First-principles data

r2SCAN+U gives Li2MnO4Si in Pmn2_1 a mean on site force constant (Li) of 81 N/m, a mean on site force constant (Mn) of 173 N/m, a mean on site force constant (Si) of 722 N/m and a mean on site force constant (O) of 278 N/m.
r2SCAN+rVV10 predicts that Se2W in P-6m2 has a mean on site force constant (W) of 370 N/m and a mean on site force constant (Se) of 206 N/m.
DFT-r2SCAN predicts that BCu2GaS4 in I-4 has a mean on site force constant (Cu) of 72 N/m, a mean on site force constant (Ga) of 184 N/m, a mean on site force constant (B) of 209 N/m and a mean on site force constant (S) of 200 N/m.
r2SCAN+rVV10 gives NaBrO2·3H2O in P-1 a mean on site force constant (Na) of 65 N/m, a mean on site force constant (H) of 260 N/m, a mean on site force constant (Br) of 309 N/m and a mean on site force constant (O) of 396 N/m.
r2SCAN+rVV10 gives BaSr4Te5 in I4/mmm a mean on site force constant (Ba) of 79 N/m, a mean on site force constant (Sr) of 57 N/m and a mean on site force constant (Te) of 64 N/m.
DFT-r2SCAN predicts that YbRu2P2 in I4/mmm has a mean on site force constant (Yb) of 93 N/m, a mean on site force constant (Ru) of 272 N/m and a mean on site force constant (P) of 201 N/m.
r2SCAN+rVV10 predicts that CuRb2S4Ta in Fddd has a mean on site force constant (Rb) of 26 N/m, a mean on site force constant (Cu) of 83 N/m, a mean on site force constant (Ta) of 460 N/m and a mean on site force constant (S) of 142 N/m.
r2SCAN+U predicts that FeO11P3 in C2/c has a mean on site force constant (Fe) of 262 N/m, a mean on site force constant (P) of 1012 N/m and a mean on site force constant (O) of 365 N/m.
DFT-r2SCAN predicts that NaAl(AsO4)F in C2/c has a mean on site force constant (Na) of 62 N/m, a mean on site force constant (Al) of 319 N/m, a mean on site force constant (As) of 830 N/m, a mean on site force constant (O) of 298 N/m and a mean on site force constant (F) of 170 N/m.
r2SCAN+rVV10 gives AsTe in P-1 a mean on site force constant (As) of 129 N/m and a mean on site force constant (Te) of 89 N/m.
r2SCAN+rVV10 gives S2SeZr in P2_1/m a mean on site force constant (Zr) of 229 N/m, a mean on site force constant (Se) of 139 N/m and a mean on site force constant (S) of 152 N/m.
r2SCAN+U predicts that BaMn2(PO4)2 in R-3 has a mean on site force constant (Ba) of 67 N/m, a mean on site force constant (Mn) of 144 N/m, a mean on site force constant (P) of 985 N/m and a mean on site force constant (O) of 315 N/m.